compound & space group & theory & result \\
\hline
lead fluoroberyllate (PbBeF$_4$) & Pnma, no. 62 & r²SCAN+rVV10 & hole effective mass along the c axis 2.7 mₑ; hole effective mass along the a axis 3.1 mₑ; hole effective mass along b 12 mₑ \\
CaCuF6 & P-1 & DFT-r2SCAN & electron effective mass at 14° from [11$\bar{1}$] 7.3 mₑ; electron effective mass at 5° from [1$\bar{1}$0] 18 mₑ \\